According to GGA-PBEsol, NaLiAgBi (space group F$\bar{4}$3m) has an average volume per atom of 20.9 A^3/atom.
According to HSE12s, W$_{3}$Rh$_{2}$Pt (space group P4/mmm) has an average volume per atom of 14.6 A^3/atom.